r2SCAN run on Sc5Ge2Bi2 (space group Cmce) finished: minimum scandium–germanium bond distance d_min = 2.74 Å, minimum scandium–bismuth bond distance d_min = 2.98 Å
r2SCAN run on FePt12Al3 (space group P4/mmm, No. 123) finished: minimum platinum–aluminum bond distance d_min = 2.74 Å, minimum iron–platinum bond distance d_min = 2.75 Å, nearest-neighbour spacing d(Pt–Pt) = 2.75 Å
r2SCAN run on Pd5Cu7 (space group C2/m, No. 12) finished: minimum palladium–copper bond distance d_min = 2.56 Å, nearest-neighbour spacing d(Cu–Cu) = 2.57 Å
r2SCAN run on CuAuSbTe (space group R-3m, No. 166) finished: minimum copper–tellurium bond distance d_min = 2.56 Å, minimum gold–antimony bond distance d_min = 2.71 Å
r2SCAN run on BaAlSn2 (space group Cmcm) finished: minimum aluminum–tin bond distance d_min = 2.70 Å, minimum barium–tin bond distance d_min = 3.71 Å
r2SCAN run on Y6Ni2Pd (space group Immm, No. 71) finished: nearest-neighbour spacing d(Ni–Ni) = 2.24 Å, minimum yttrium–nickel bond distance d_min = 2.70 Å, minimum yttrium–palladium bond distance d_min = 2.98 Å
r2SCAN run on VCrNi6 (space group Amm2, No. 38) finished: minimum vanadium–nickel bond distance d_min = 2.42 Å, minimum chromium–nickel bond distance d_min = 2.47 Å, nearest-neighbour spacing d(Ni–Ni) = 2.48 Å
r2SCAN run on La12GeSi5 (space group Immm, No. 71) finished: nearest-neighbour spacing d(Si–Si) = 2.38 Å, minimum lanthanum–silicon bond distance d_min = 3.08 Å, minimum lanthanum–germanium bond distance d_min = 3.37 Å
r2SCAN run on Mg5Pt6Sn (space group Cmmm) finished: minimum magnesium–platinum bond distance d_min = 2.73 Å, minimum platinum–tin bond distance d_min = 2.78 Å
r2SCAN+U+rVV10 run on Li2TlCrBr6 (space group R3) finished: minimum chromium–bromine bond distance d_min = 2.51 Å, minimum lithium–bromine bond distance d_min = 2.66 Å, minimum thallium–bromine bond distance d_min = 3.11 Å
r2SCAN+rVV10 run on C13H6HgN4OS2 (space group C2/c) finished: minimum carbon–hydrogen bond distance d_min = 1.08 Å, minimum carbon–nitrogen bond distance d_min = 1.17 Å, minimum carbon–oxygen bond distance d_min = 1.21 Å, nearest-neighbour spacing d(C–C) = 1.38 Å, minimum carbon–sulfur bond distance d_min = 1.66 Å, minimum mercury–sulfur bond distance d_min = 2.45 Å
r2SCAN run on Fe2PdPt4Cu (space group P4mm, No. 99) finished: minimum platinum–copper bond distance d_min = 2.63 Å, minimum iron–platinum bond distance d_min = 2.64 Å, nearest-neighbour spacing d(Pd–Pd) = 2.74 Å
r2SCAN+rVV10 run on Li2In2TeS3 (space group C2, No. 5) finished: minimum lithium–sulfur bond distance d_min = 2.43 Å, minimum indium–sulfur bond distance d_min = 2.48 Å, minimum lithium–tellurium bond distance d_min = 2.72 Å
r2SCAN+rVV10 run on C9H9FN2O (space group P-1, No. 2) finished: minimum hydrogen–nitrogen bond distance d_min = 1.03 Å, minimum carbon–hydrogen bond distance d_min = 1.08 Å, minimum carbon–oxygen bond distance d_min = 1.23 Å, minimum carbon–nitrogen bond distance d_min = 1.29 Å, minimum carbon–fluorine bond distance d_min = 1.36 Å, nearest-neighbour spacing d(C–C) = 1.37 Å
r2SCAN run on Pu2Tc2Ge2C (space group C2/m, No. 12) finished: minimum technetium–carbon bond distance d_min = 1.93 Å, minimum technetium–germanium bond distance d_min = 2.52 Å, minimum plutonium–carbon bond distance d_min = 2.66 Å
r2SCAN run on Ni2Pt6Ga (space group C2/m, No. 12) finished: minimum platinum–gallium bond distance d_min = 2.55 Å, minimum nickel–platinum bond distance d_min = 2.63 Å
r2SCAN+rVV10 run on K6VP4 (space group P63mc) finished: minimum vanadium–phosphorus bond distance d_min = 2.26 Å, minimum potassium–phosphorus bond distance d_min = 3.22 Å
r2SCAN run on RaZnAm2O5 (space group I4/mcm) finished: minimum zinc–oxygen bond distance d_min = 1.96 Å, minimum americium–oxygen bond distance d_min = 2.30 Å, minimum radium–oxygen bond distance d_min = 2.93 Å
r2SCAN+rVV10 run on K3USb3Se8 (space group R-3m, No. 166) finished: minimum uranium–selenium bond distance d_min = 2.85 Å, minimum antimony–selenium bond distance d_min = 2.88 Å, minimum potassium–selenium bond distance d_min = 3.27 Å
r2SCAN run on V2Rh3Ge (space group Cmmm, No. 65) finished: minimum rhodium–germanium bond distance d_min = 2.58 Å, minimum vanadium–rhodium bond distance d_min = 2.60 Å
r2SCAN+rVV10 run on Fr3MgH5 (space group I4/mcm) finished: minimum magnesium–hydrogen bond distance d_min = 1.85 Å, minimum francium–hydrogen bond distance d_min = 3.08 Å
r2SCAN run on Sr2Pt2Sn3 (space group C2/m) finished: minimum platinum–tin bond distance d_min = 2.72 Å, minimum strontium–platinum bond distance d_min = 3.22 Å
r2SCAN run on Ca5YMg4 (space group Pmmm, No. 47) finished: minimum calcium–magnesium bond distance d_min = 3.41 Å, nearest-neighbour spacing d(Y–Y) = 3.64 Å
r2SCAN+rVV10 run on Tl3Pr2AcS6 (space group C2/m) finished: minimum praseodymium–sulfur bond distance d_min = 2.87 Å, minimum actinium–sulfur bond distance d_min = 2.97 Å, minimum thallium–sulfur bond distance d_min = 3.20 Å